Calculated properties

ωB97X-D3(BJ) predicts that the gas-phase ligand-exchange reaction MoH₃Cl + SiH₄ → MoH₄ + SiH₃Cl has a Mo-H distance (new bond in the first product) of 1.69 Å, a Mo-H Mayer bond order (new bond in the first product) of 0.98, a Hirshfeld charge on the Mo in the first product of 0.55 e, a Si-Cl distance (new bond in the second product) of 2.05 Å, a Si-Cl Mayer bond order (new bond in the second product) of 1.13 and a Hirshfeld charge on the Si in the second product of 0.34 e.